Calculated properties

When a tellurium-on-arsenic substitution (site 3 of 3) in In3Ga2P2As3 (space group #160) (dopant: Te, 16.7%) is calculated with DFT-PBEsol, the lattice constant a is 4.145 Å, the lattice constant c is 51.89 Å, the mean distance from the doped site to its 4 nearest neighbours is 2.846 Å and the change in volume per atom is 3.392 %.
We ran DFT-PBEsol on RuS2 (space group Pnnm) and found that its lattice constant a is 4.507 Å, its lattice constant b is 5.600 Å, its lattice constant c is 3.561 Å, its density is 6.103 g/cm³, its mean distance to the nearest neighbour is 2.266 Å and its shortest distance between two atoms is 2.241 Å. Experiment gives RuS2 (laurite, Pa-3) a density of 6.43 g/cm³.
We ran DFT-PBEsol on a bismuth-on-germanium substitution in KAlGeO4 (space group #159) (1 in every 6 substituted) and found that its lattice constant a is 5.342 Å, its lattice constant c is 8.902 Å, its mean distance from the doped site to its 4 nearest neighbours is 2.077 Å and its change in volume per atom is 2.162 %.
When In2GaAl2Sb5 (space group Cm) is calculated with DFT-r2SCAN, the lattice constant a is 14.81 Å, the lattice constant b is 4.467 Å, the lattice constant c is 10.95 Å and the β of the conventional cell is 119.5 °.
When a manganese-on-titanium substitution in TiNbSiGe (space group #8) (1 in every 8 substituted) is calculated with DFT-PBE, the lattice constant a is 8.900 Å, the lattice constant b is 3.601 Å, the lattice constant c is 4.637 Å, the mean distance from the doped site to its 12 nearest neighbours is 2.824 Å and the change in volume per atom is -0.724 %.
When a selenium-on-oxygen substitution (site 4 of 4) in MgZn3O4 (space group #156) (1 in every 16 substituted) is calculated with DFT-r2SCAN, the lattice constant a is 3.289 Å, the lattice constant c is 10.55 Å, the mean distance from the doped site to its 4 nearest neighbours is 2.339 Å and the change in volume per atom is 4.691 %.
We ran DFT-PBE on a phosphorus-on-sulfur substitution in CdZnSSe (space group #160) (dopant: P, 25%) and found that its lattice constant a is 4.076 Å, its lattice constant c is 20.52 Å, its mean distance from the doped site to its 4 nearest neighbours is 2.400 Å and its change in volume per atom is -0.529 %.
When AgAl (space group #6) is calculated with DFT-r2SCAN, the lattice constant a is 5.597 Å, the lattice constant b is 2.935 Å and the lattice constant c is 8.002 Å.
When Ni2B (space group I4/mcm) is calculated with DFT-PBEsol, the lattice constant a is 4.921 Å, the lattice constant c is 4.209 Å, the density is 8.352 g/cm³, the mean distance to the nearest neighbour is 2.109 Å and the shortest distance between two atoms is 2.105 Å. As measured, it has a = 4.993, c = 4.249 Å (CuAl2 type) and a density of 7.9 g/cm³ (298 K).
When Zn substituting for Ni in CoNiAl2 (space group P2/m) (1 in 8) is calculated with DFT-PBEsol, the lattice constant a is 4.179 Å, the lattice constant b is 2.699 Å, the lattice constant c is 4.651 Å, the mean distance from the doped site to its 12 nearest neighbours is 2.618 Å and the change in volume per atom is 0.944 %.
When GaAlN2 (space group #8) is calculated with DFT-PBE, the lattice constant a is 11.65 Å, the lattice constant b is 3.173 Å and the lattice constant c is 7.522 Å.
When KNaTaNbO6 (space group #47) is calculated with DFT-PBEsol, the lattice constant a is 3.966 Å, the lattice constant b is 5.610 Å and the lattice constant c is 5.612 Å.
When a silicon-on-gallium substitution (site 4 of 4) in Ga4TeSe3 (space group #156) (dopant: Si, 25%) is calculated with PBE+D3(BJ), the lattice constant a is 3.900 Å, the lattice constant c is 15.70 Å, the mean distance from the doped site to its 4 nearest neighbours is 2.424 Å and the change in volume per atom is -0.373 %.
We ran PBE+D3(BJ) on an antimony-on-tellurium substitution (site 3 of 4) in 1T'-molybdenum ditelluride (1 in every 16 substituted) and found that its lattice constant a is 6.330 Å, its lattice constant b is 3.465 Å, its lattice constant c is 13.19 Å, its mean distance from the doped site to its 3 nearest neighbours is 2.744 Å and its change in volume per atom is -0.847 %.
When cubic barium fluoride (space group #225) is calculated with DFT-PBE, the lattice constant a is 6.269 Å, the density is 4.727 g/cm³, the mean distance to the nearest neighbour is 2.715 Å and the shortest distance between two atoms is 2.715 Å. Experiment gives it a = 6.2 Å (298 K) and a density of 4.8 g/cm³.
When W2Mo2Te5SSe2 (space group #8) is calculated with r²SCAN+rVV10, the lattice constant a is 28.27 Å, the lattice constant b is 3.432 Å and the lattice constant c is 5.936 Å.
When TiCrO4 (space group #65) is calculated with DFT-PBE, the lattice constant a is 6.451 Å, the lattice constant b is 6.483 Å, the lattice constant c is 2.937 Å, the density is 4.431 g/cm³, the mean distance to the nearest neighbour is 1.929 Å and the shortest distance between two atoms is 1.914 Å.
When a (110)-oriented film of silica (~12 Å thick) is calculated with DFT-PBE, the lattice constant a is 5.068 Å, the lattice constant b is 12.48 Å, the mean distance to the nearest neighbour is 1.606 Å and the height between the outermost atoms is 11.91 Å.
When a bismuth-on-cadmium substitution (site 1 of 3) in CdZnTe2 (space group #156) (1 in every 9 substituted) is calculated with DFT-PBE, the lattice constant a is 4.542 Å, the lattice constant c is 22.51 Å, the mean distance from the doped site to its 4 nearest neighbours is 3.060 Å and the change in volume per atom is 2.165 %.
We ran DFT-PBEsol on an arsenic-on-selenium substitution in Mg4TeSe3 (space group #215) (1 in every 12 substituted) and found that its lattice constant a is 6.065 Å, its mean distance from the doped site to its 4 nearest neighbours is 2.612 Å and its change in volume per atom is 0.184 %.
When GeSiO4 (space group #31) is calculated with DFT-PBEsol, the lattice constant a is 2.781 Å, the lattice constant b is 8.651 Å, the lattice constant c is 4.302 Å, the density is 5.285 g/cm³, the mean distance to the nearest neighbour is 1.813 Å and the shortest distance between two atoms is 1.790 Å.
We ran DFT-PBEsol on Cl substituting for B in MgBC (space group P-6m2) (8.33% Cl) and found that its lattice constant a is 2.932 Å, its lattice constant c is 3.650 Å, its mean distance from the doped site to its 3 nearest neighbours is 2.189 Å and its change in volume per atom is 5.471 %.
We ran DFT-r2SCAN on In4AlSb5 (space group #8) and found that its lattice constant a is 15.17 Å, its lattice constant b is 4.584 Å and its lattice constant c is 11.20 Å.
When Ti5Te4 (space group #87) is calculated with DFT-PBE, the lattice constant a is 10.21 Å, the lattice constant c is 3.723 Å, the density is 6.418 g/cm³, the mean distance to the nearest neighbour is 2.798 Å and the shortest distance between two atoms is 2.783 Å. Measurements on it find a = 10.16, c = 3.772 Å (Ti5Te4 type, tI18).
We ran rev-vdW-DF2 on Sc2Ge2Se5 (space group #164) and found that its lattice constant a is 3.913 Å, its lattice constant c is 15.92 Å, its density is 4.955 g/cm³, its mean distance to the nearest neighbour is 2.718 Å and its mean spacing of the layers is 15.92 Å.
We ran DFT-r2SCAN on a sulfur-on-nitrogen substitution (site 4 of 4) in tin nitride (space group #159) (1 in every 16 substituted) and found that its lattice constant a is 9.219 Å, its lattice constant c is 6.657 Å, its mean distance from the doped site to its 3 nearest neighbours is 2.502 Å and its change in volume per atom is 3.301 %.
When MgTiN2 (space group #62) is calculated with DFT-r2SCAN, the lattice constant a is 6.074 Å, the lattice constant b is 4.256 Å and the lattice constant c is 7.081 Å.
When a hydrogen-on-oxygen substitution (next to 1 Ge and 2 Sn) in SnGeO4 (space group #65) (1 in every 16 substituted) is calculated with DFT-PBE, the lattice constant a is 6.649 Å, the lattice constant b is 6.681 Å, the lattice constant c is 3.093 Å, the mean distance from the doped site to its 3 nearest neighbours is 2.073 Å and the change in volume per atom is 2.619 %.
When InGaTe2 (space group #166) is calculated with DFT-r2SCAN, the lattice constant a is 4.312 Å and the lattice constant c is 20.73 Å.
We ran DFT-r2SCAN on Ta3NbC2 (space group #10) and found that its lattice constant a is 5.399 Å, its lattice constant b is 3.120 Å, its lattice constant c is 9.901 Å and its β of the conventional cell is 90.09 °.
When monoclinic indium monoselenide is calculated with r²SCAN+D3(BJ), the lattice constant a is 11.72 Å, the lattice constant b is 4.103 Å, the lattice constant c is 4.761 Å, the density is 5.994 g/cm³, the mean distance to the nearest neighbour is 2.676 Å and the β of the conventional cell is 110.3 °. Experimentally, InSe (phase not stated) has a density of 5560 kg/m³.
When ZrTiGe2Si2 (space group #5) is calculated with DFT-r2SCAN, the lattice constant a is 5.056 Å, the lattice constant b is 8.657 Å, the lattice constant c is 5.105 Å, the density is 5.822 g/cm³, the mean distance to the nearest neighbour is 2.639 Å and the mean distance from Ti to its 10 nearest neighbours is 2.808 Å.